Formula	Functional	Result
type-B CoSi₂/Si interface at a doping concentration of 2.5 × 10²⁰ cm⁻³	PBE	work of separation 2.79 J/m²; Fermi level's depth in the slab's own bands 0.00 eV; log10 of the n-type contact resistivity -8.90 Ω cm²; log10 of the p-type contact resistivity -8.89 Ω cm²
Zr₃Si₅–Si junction (Al fraction 1/3 in atomic layer 1, doping density N = 3 × 10²⁰ cm⁻³)	LDA	work of separation 2.79 J/m²; Fermi level's depth in the slab's own bands 0.00 eV; log10 of the n-type contact resistivity -9.38 Ω cm²; log10 of the p-type contact resistivity -8.63 Ω cm²
NiSi2 on Si, type A, Pt first, 1/3 P in plane 0, doped to 3 × 10²⁰ cm⁻³	LDA	work of separation 2.47 J/m²; Fermi level's depth in the slab's own bands 0.00 eV; log10 of the n-type contact resistivity -9.23 Ω cm²; log10 of the p-type contact resistivity -8.88 Ω cm²
Pt on ZnS-capped GaP(110) (cap thickness: 2 atomic layers)	PBEsol	work of separation 1.06 J/m²; pinning slope S 0.23
MoC/HfO₂ (1.8 nm)/SiO₂ (0.7 nm) with 1 Al in the cap plane and 2 N in the oxygen plane	PBEsol	work of separation 6.19 J/m²
Ir electrode on −2%-strained BaZrO₃ with BO₂ termination	PBEsol	work of separation 2.71 J/m²
Cu Σ11(113) with Zr	PBE	work of separation 2.94 J/m²; segregation energy -0.609 eV per solute; embrittling potency -0.233 eV per solute; segregation energy of the least bound solute -0.609 eV
TiN on 2.1 nm HfO2 and 0.5 nm SiO2, oxygen plane with 2 N, contact plane with 4 Hf, second plane with 2 vacant	PBE	work of separation 5.61 J/m²